Simulation summary

compound & symmetry & system & theory & remark & result & measured \\
\hline
Hf₄PtS₈TeSe & - & ultrathin sheet & PBEsol & doubtful: it includes the strain energy of another functional's geometry & formation energy -1.23 eV/atom & - \\
K₆Cl₅Br & #10 & Sr on the K site (Sr_{K}) (site 4 of 4), 1/12 substitution & PBE & - & lattice parameter along the a axis 7.968 Å; cell length b 4.607 Å; c lattice constant 11.22 Å; average of the 6 shortest interatomic distances from the doping site 3.002 Å; relative change in mean atomic volume 2.917 % & - \\
Cu & #225 & - & AM05 & - & theoretical band-gap energy 0.00 eV & band gap 0 eV (a metal, no gap) \\
Ti₃NbN₄(100) slab & #139 & film 4.3 angstroms in thickness & PBE & - & theoretical band-gap energy 0.00 eV & - \\
chalcopyrite CuInS2 & I-42d & Ni substituting for Cu, 1 in 8 & revPBE & - & total spin magnetic moment of the cell 1.074 μB; maximum atom-resolved spin moment 0.761 μB & - \\
PbS & - & (001)-oriented slab, thickness ≈ 12 Å, Hg substituted for the outermost Pb & r2SCAN+rVV10 & - & DOS near E_F (about ±0.2 eV) 0.369 states/eV per atom & - \\
Ta₃NbC₄ & #221 & - & PET-MAD-S 1.6 (machine-learned potential) & - & arithmetic mean of the Voigt and Reuss shear moduli 138.1 GPa; Young's modulus (Voigt–Reuss–Hill average) 350.3 GPa; highest phonon frequency at q = 0 for the cell used in the calculation 526.6 cm⁻¹; enthalpy of mixing ΔH_mix from the Fm3̄m end members TaC and NbC -6.485 meV atom⁻¹ & - \\
TiNbO₄(100) slab & #119 & film 5.9 angstroms in thickness & PBEsol & - & work function φ 3.51 eV & - \\